Computed values

PBEsol on rescaled r2SCAN geometries run on MoSi2 (space group I4/mmm, #139), bound P–vacancy pair, with the vacancy on the Mo site, (remark: not checked against measurements) finished: log10 of the vacancies per host atom needed to trap half of the P (100 °C) = -55.1, log10 of the vacancies per host atom needed to trap half of the P (400 °C) = -31.0, log10 of the vacancies per host atom needed to trap half of the P (800 °C) = -19.8
RPBE on rescaled r2SCAN geometries run on RuO2 (space group P42/mnm, #136), bound P–vacancy pair, with the vacancy on the Ru site, (remark: not checked against measurements; run without spin, though r2SCAN would give the crystal moments) finished: log10 of the vacancies per host atom needed to trap half of the P (100 °C) = -53.1, log10 of the vacancies per host atom needed to trap half of the P (400 °C) = -29.6, log10 of the vacancies per host atom needed to trap half of the P (800 °C) = -18.7
r²SCAN run on IrSi (space group Pnma, #62), bound P–vacancy pair, with the vacancy on the Ir site, (remark: not checked against measurements; the lowest interstitial has a host atom off its site, which may take a high barrier to reach; in the undisturbed crystal it would dissolve less, bind to vacancies more strongly and perhaps move faster) finished: log10 of the vacancies per host atom needed to trap half of the P (100 °C) = -25.2, log10 of the vacancies per host atom needed to trap half of the P (400 °C) = -13.8, log10 of the vacancies per host atom needed to trap half of the P (800 °C) = -8.6
RPBE on rescaled r2SCAN geometries run on VSi2 (space group P6222), P trapped at a vacancy of V (remark: not checked against measurements) finished: log10 of the vacancies per host atom needed to trap half of the P (100 °C) = -40.3, log10 of the vacancies per host atom needed to trap half of the P (400 °C) = -22.8, log10 of the vacancies per host atom needed to trap half of the P (800 °C) = -14.7